Simulation summary

## Ca5AlSiSb (Ima2)
r2SCAN results
rigidity modulus: 25 GPa
tensile modulus: 61 GPa

## Os2WNb5 (R-3m, No. 166)
r2SCAN results
rigidity modulus: 115 GPa
tensile modulus: 300 GPa

## B3AsO6 (P212121, No. 19)
PBEsol results
rigidity modulus: 6 GPa
tensile modulus: 12 GPa

## CuI (Pnma)
r2SCAN results
rigidity modulus: 16 GPa
tensile modulus: 39 GPa

## Ir5Mg8Ac12 (F-43m, No. 216)
PBEsol results
rigidity modulus: 16 GPa
tensile modulus: 43 GPa

## Nb2TaN3 (P-62m, No. 189)
r2SCAN results
rigidity modulus: 238 GPa
tensile modulus: 580 GPa

## Au2Ti2Ta2N3 (R-3m)
r2SCAN results
rigidity modulus: 83 GPa
tensile modulus: 223 GPa

## Ga2BaSi2Se8 (P422, No. 89)
r2SCAN+rVV10 results
rigidity modulus: 15 GPa
tensile modulus: 37 GPa

## Re2WBa2O12 (P-1, No. 2)
r2SCAN results
rigidity modulus: 13 GPa
tensile modulus: 34 GPa

## Ga3Ni4Ge4 (R3m, No. 160)
LDA results
rigidity modulus: 55 GPa
tensile modulus: 146 GPa

## Bi3La2Ba2 (I213, No. 199)
r2SCAN+rVV10 results
rigidity modulus: 23 GPa
tensile modulus: 58 GPa

## Mo3O8 (P21, No. 4)
r2SCAN+U results
rigidity modulus: 33 GPa
tensile modulus: 89 GPa

## ZrTiWN4 (P2/m)
r2SCAN results
rigidity modulus: 145 GPa
tensile modulus: 357 GPa

## In6CuNi2 (I4/mmm, No. 139)
r2SCAN results
rigidity modulus: 39 GPa
tensile modulus: 102 GPa

## RbAuO4H4 (Amm2, No. 38)
r2SCAN results
rigidity modulus: 11 GPa
tensile modulus: 29 GPa

## Mg9Zn2As4Te5 (R-3m)
r2SCAN+rVV10 results
rigidity modulus: 31 GPa